K2HfWF12 (Cmmm) | PBE0@PBE | computed band gap 5.4 eV
KSn2AsBr2 (No. 187), +3.6% shear strain between [0001] and [11-20] | PBEsol | computed band gap 0.0 eV